Within DFT (PBE), ordered Hf0.5Ti0.5IrSi2 in Pm (remark: doubtful: it includes the strain energy of another functional's geometry) is found to have a formation energy from the elements of -0.5 eV per atom. Within DFT (PBE), ordered Mg0.75Zn0.25F2 in Immm is found to have a formation energy from the elements of -3.3 eV per atom. ScCrO3 in R3c was studied in DFT (PBE), where its formation energy from the elements equals -2.7 eV per atom. Within PET-OMAD-S (machine-learned potential), ordered Ta0.375Nb0.625N in Pm is found to have a formation energy from the elements of -1.3 eV per atom. ordered AgCl0.5Br0.5 in Amm2 was studied in DFT (PBEsol), where its formation energy from the elements equals -0.4 eV per atom. Within DFT (LDA), LaTiO2Se in P4/mmm (remark: doubtful: it includes the strain energy of another functional's geometry) is found to have a formation energy from the elements of -2.5 eV per atom. the titanium tantalum niobium nitride TiTaNbN3 in Imm2 was studied in rSCAN (remark: doubtful: it includes the strain energy of another functional's geometry), where its formation energy from the elements equals -1.4 eV per atom. TaRhCo2 intermetallic in P4/mmm was studied in PET-OMat-S (machine-learned potential), where its formation energy from the elements equals -0.3 eV per atom. BaSrTi2O6 in P4mm was studied in DFT (PBE), where its formation energy from the elements equals -3.1 eV per atom. the indium gallium bismuth iodide InGaBiI in P63mc was studied in DFT (PBEsol), where its formation energy from the elements equals -0.1 eV per atom. Pb2CGe in P-6m2 was studied in DFT (r2SCAN) (remark: doubtful: it includes the strain energy of another functional's geometry), where its formation energy from the elements equals 1.6 eV per atom. Within PET-OMat-S (machine-learned potential), Co2Ni intermetallic in Cm is found to have a formation energy from the elements of 0.0 eV per atom. ordered ZnS0.8Se0.2 in R3m was studied in DFT (LDA) (remark: doubtful: it includes the strain energy of another functional's geometry), where its formation energy from the elements equals -0.9 eV per atom. Within MACE-MPA-0 (machine-learned potential), AsGaSc2N4 in Pm is found to have a formation energy from the elements of -0.8 eV per atom. Ge6SSe2Te3 in C2 was studied in DFT (PBE), where its formation energy from the elements equals -0.1 eV per atom. Within PET-OMAD-S (machine-learned potential), YScAlN3 in P3m1 is found to have a formation energy from the elements of -1.6 eV per atom. Within PET-MAD-S 1.6 (machine-learned potential), InGaSe2 in P4/ncc (remark: doubtful: it includes the strain energy of another functional's geometry) is found to have a formation energy from the elements of -0.6 eV per atom. the tantalum nitride Ta8N5 in Cmmm was studied in optB86b-vdW (remark: doubtful: it includes the strain energy of another functional's geometry), where its formation energy from the elements equals -1.0 eV per atom. α-quartz silicon(IV) oxide in P3121 was studied in MACE-MPA-0 (machine-learned potential), where its formation energy from the elements equals -3.0 eV per atom. Experimentally, it has a formation enthalpy of -217 kcal/mol (α-quartz, 298 K). Within MACE-MPA-0 (machine-learned potential), the hafnium tantalum oxide HfTa3O8 in Cmmm is found to have a formation energy from the elements of -2.8 eV per atom. TaNb2N3 in P2/m was studied in DFT (r2SCAN), where its formation energy from the elements equals -1.1 eV per atom. A nanosheet of tungsten platinum sulfide WPtS4 was studied in DFT (r2SCAN) (remark: doubtful: it includes the strain energy of another functional's geometry), where its formation energy from the elements equals -0.4 eV per atom. ordered Al0.25Ga0.75N in Pm-3m was studied in SevenNet-0 (machine-learned potential), where its formation energy from the elements equals -0.4 eV per atom. the cadmium iron chromium oxide CdFeCr2O6 in Pmc21 was studied in PBE+U, where its formation energy from the elements equals -1.8 eV per atom.